We ran optB86b-vdW on Sb$_\text{Ge}$ in hexagonal La$_2$Rh$_3$Ge (P6$_3$/mmc) (1/6 substitution) and found that its density of states within about 0.4 eV of the Fermi level is 0.679 states/eV per atom.

When Cr$_\text{Mo}$ in tetragonal Ti$_2$MoPd (P4/mmm) (1/8 substitution) is calculated with DFT-HSE06, the density of states within about 0.4 eV of the Fermi level is 0.491 states/eV per atom.

When P substituting for Se (site 1 of 2) in Y5PtSe4 (Fmmm) (1 in 12) is calculated with DFT-r2SCAN, the density of states within about 0.4 eV of the Fermi level is 0.529 states/eV per atom.

We ran r2SCAN+D3(BJ) on neutral antisite selenium on the molybdenum sublattice (site 3 of 3) in Mo3ReS4Se4 (#25) (24-atom cell) and found that its density of states within about 0.4 eV of the Fermi level is 0.367 states/eV per atom.

We ran DFT-HSE06 on Ta2NbW3 (Cmmm) and found that its density of states within about 0.4 eV of the Fermi level is 0.631 states/eV per atom.

When neutral Ir$_\text{Zn}$ in tetragonal IrRh$_6$Zn (P4/mmm) (32-site supercell) is calculated with r2SCAN+SOC, the density of states within about 0.4 eV of the Fermi level is 1.028 states/eV per atom.

We ran r2SCAN+SOC on La substituting for V in A15 V3Au (Pm-3n) (1 in 24) and found that its density of states within about 0.4 eV of the Fermi level is 1.238 states/eV per atom.

When a neutral N vacancy (next to 3 Ti, 1 V and 2 Zr) in ZrTi2VN4 (F222) (32-atom cell) is calculated with DFT-r2SCAN, the density of states within about 0.4 eV of the Fermi level is 0.375 states/eV per atom, the spin polarisation near the Fermi level is -3.76 %, the net spin moment of the cell is 1.511 μB and the largest spin moment on one atom is 1.820 μB.

When S$_\text{P}$ in rhombohedral Y$_2$PTe (R3m) (14.3% S doping) is calculated with MS-PBEl, the density of states within about 0.4 eV of the Fermi level is 0.418 states/eV per atom.

We ran LAK on S substituting for C (next to 4 Si) in GeSi5C2 (P3m1) (1 in 8) (remark: doubtful: the cell, or its vacuum, may be too small for this result) and found that its density of states within about 0.4 eV of the Fermi level is 0.087 states/eV per atom.

When hexagonal MgY$_2$N (P6$_3$/mmc) is calculated with r2SCAN+D3(BJ), the density of states within about 0.4 eV of the Fermi level is 0.820 states/eV per atom.

When a neutral iridium vacancy defect in Ru4IrNiAl4 (#99) (40-atom cell) is calculated with DFT-HSE06, the density of states within about 0.4 eV of the Fermi level is 0.541 states/eV per atom.

When In$_\text{Ti}$ (site 2 of 2) in hexagonal ZnPbTi$_4$N$_2$ (P$\bar{6}$m2) (1/16 substitution) is calculated with HISS, the density of states within about 0.4 eV of the Fermi level is 0.384 states/eV per atom.

We ran DFT-PBEsol on Ir$_\text{Ta}$ in Ta$_2$GaC MAX phase (1/16 substitution) and found that its density of states within about 0.4 eV of the Fermi level is 0.369 states/eV per atom.

When tetragonal Ag$_9$ZnAl$_2$ (P4/mmm) is calculated with rev-vdW-DF2, the density of states within about 0.4 eV of the Fermi level is 0.295 states/eV per atom.

When tetragonal MnNi$_2$Zn (P4/mmm) is calculated with DFT-r2SCAN, the density of states within about 0.4 eV of the Fermi level is 0.317 states/eV per atom, the spin polarisation near the Fermi level is -5.93 % and the largest spin moment on one atom is 3.775 μB.

When Hf2SnS5Te (P3m1) is calculated with r2SCAN+D3(BJ), the density of states within about 0.4 eV of the Fermi level is 0.126 states/eV per atom.

We ran DFT-r2SCAN on a neutral Te vacancy (site 5 of 6) in HfZrPtTe6 (P3m1) (36-atom cell) and found that its density of states within about 0.4 eV of the Fermi level is 0.299 states/eV per atom.

When neutral V$_\text{Sc}$ in monoclinic ScMnCo$_2$C (P2/m) (30-site supercell) is calculated with HISS, the density of states within about 0.4 eV of the Fermi level is 0.242 states/eV per atom, the spin polarisation near the Fermi level is 23.24 %, the net spin moment of the cell is 34.52 μB and the largest spin moment on one atom is 3.315 μB.

We ran r2SCAN+rVV10 on Pb$_\text{Zr}$ (14-fold site) in orthorhombic Zr$_3$AlN (Cmcm) (8.33% Pb doping) and found that its density of states within about 0.4 eV of the Fermi level is 0.525 states/eV per atom.

We ran DFT-PBEsol on trigonal MgScPt (P31m) and found that its density of states within about 0.4 eV of the Fermi level is 0.757 states/eV per atom.

When TiN is calculated with r2SCAN+SOC, the density of states within about 0.4 eV of the Fermi level is 0.409 states/eV per atom.

We ran HISS on neutral V$_\text{C}$ (next to 1 Mo, 2 Ti and 3 Zr) in monoclinic Zr$_2$TiMoC$_4$ (C2/m) (32-site supercell) and found that its density of states within about 0.4 eV of the Fermi level is 0.213 states/eV per atom.

When monoclinic Ta$_2$CSeS (P2/m) is calculated with rVV10, the density of states within about 0.4 eV of the Fermi level is 0.254 states/eV per atom and the energy of mixing from Ta2CS2 and Ta2CSe2 in the R-3m structure is -0.612 meV/atom.